We ran r2SCAN+rVV10 on YGe3 [#63] and found that its density is 6.23 g/cm³, its energy above competing phases is 31 meV/atom, its cohesive energy is 4.64 eV/atom and its states at Fermi level is 0.29 per eV per atom. When Ru9Pd7As48 [#148] is calculated with r²SCAN, the density is 6.98 g/cm³, the energy above competing phases is 6 meV/atom, the cohesive energy is 3.80 eV/atom and the states at Fermi level is 0.19 per eV per atom. Experimentally, FeNi (tetrataenite, P4/mmm) has a density of 8.275 g/cm³ (calculated from cell). When tetrataenite (FeNi) is calculated with OFR2, the density is 8.74 g/cm³ and the states at Fermi level is 0.57 per eV per atom. When MgAlRhO4 [Imma] is calculated with r²SCAN, the density is 5.15 g/cm³, the energy above competing phases is 39 meV/atom and the cohesive energy is 5.51 eV/atom. When Al4W3Re2O21 [Pc] is calculated with r²SCAN, the density is 5.73 g/cm³, the energy above competing phases is 72 meV/atom, the cohesive energy is 6.19 eV/atom and the states at Fermi level is 0.12 per eV per atom. We ran r2SCAN+U on V2WO8 [#19] and found that its density is 4.40 g/cm³ and its energy above competing phases is 35 meV/atom. We ran r2SCAN+rVV10 on Na3SrNiBi5 [#11] and found that its density is 7.63 g/cm³, its energy above competing phases is 40 meV/atom, its cohesive energy is 2.70 eV/atom and its states at Fermi level is 0.45 per eV per atom. Measurements on WO3 (P21/c) find a density of 7.16 g/cm³ (crystalline, approximate) and a cohesive energy of 2439.8 kJ/mol (standard enthalpy of atomisation at 298 K). When monoclinic WO3 [#14] is calculated with r²SCAN, the density is 7.18 g/cm³, the energy above competing phases is -48 meV/atom and the cohesive energy is 6.44 eV/atom.